DFT (r2SCAN) gives Pt$_{7}$Ge$_{2}$Sb [I4/mmm, no. 139] an average net Bader charge per Pt atom of -0.39 e, an average net Bader charge per Ge atom of 0.87 e and an average net Bader charge per Sb atom of 1.01 e. DFT (r2SCAN) predicts that NaLiZn2F6 [C2/c] has an average net Bader charge per Na atom of 0.91 e, an average net Bader charge per Li atom of 0.91 e, an average net Bader charge per Zn atom of 1.49 e and an average net Bader charge per F atom of -0.80 e. DFT (r2SCAN) gives Ra4CmIr3O12 [C2/m] an average net Bader charge per Ra atom of 1.66 e, an average Bader charge of Cm of 2.09 e, an average net Bader charge per Ir atom of 1.72 e and an average net Bader charge per O atom of -1.16 e. DFT (r2SCAN) predicts that TiNiRhPt [Pmmm, no. 47] has an average net Bader charge per Ti atom of 1.59 e, an average net Bader charge per Ni atom of -0.02 e, an average net Bader charge per Rh atom of -0.56 e and an average net Bader charge per Pt atom of -1.01 e. DFT (r2SCAN) predicts that YPd$_{15}$Sb$_{4}$ [P4/mmm, no. 123] has an average net Bader charge per Y atom of 1.74 e, an average net Bader charge per Pd atom of -0.28 e and an average net Bader charge per Sb atom of 0.62 e. DFT (r2SCAN) predicts that Sc$_{6}$PdCu$_{5}$ [Cmmm, no. 65] has an average net Bader charge per Sc atom of 1.51 e, an average net Bader charge per Pd atom of -1.85 e and an average net Bader charge per Cu atom of -1.44 e. DFT (r2SCAN) gives CaMg$_{14}$Hf [P-6m2, no. 187] an average net Bader charge per Ca atom of 1.14 e, an average net Bader charge per Mg atom of 0.37 e and an average net Bader charge per Hf atom of -6.27 e. DFT (r2SCAN) predicts that Y$_{4}$W$_{2}$Si$_{3}$C$_{3}$ [C2/c, no. 15] has an average net Bader charge per Y atom of 1.66 e, an average net Bader charge per W atom of 1.01 e, an average net Bader charge per Si atom of -1.02 e and an average net Bader charge per C atom of -1.86 e. r2SCAN+rVV10 predicts that Cs3Er3US8 [R-3m] has an average net Bader charge per Cs atom of 0.81 e, an average net Bader charge per Er atom of 1.98 e, an average net Bader charge per U atom of 2.13 e and an average net Bader charge per S atom of -1.31 e. r2SCAN+rVV10 gives TlAuI$_{2}$Cl$_{2}$ [C2/c, no. 15] an average net Bader charge per Tl atom of 0.72 e, an average net Bader charge per Au atom of 0.45 e, an average net Bader charge per I atom of -0.14 e and an average net Bader charge per Cl atom of -0.44 e. DFT (r2SCAN) gives Y$_{2}$CrB$_{6}$ [Pbam, no. 55] an average net Bader charge per Y atom of 1.70 e, an average net Bader charge per Cr atom of 0.86 e and an average net Bader charge per B atom of -0.71 e. DFT (r2SCAN) gives RbNbB2O6 [Pmn21] an average net Bader charge per Rb atom of 0.91 e, an average net Bader charge per Nb atom of 2.93 e, an average net Bader charge per B atom of 2.42 e and an average net Bader charge per O atom of -1.45 e.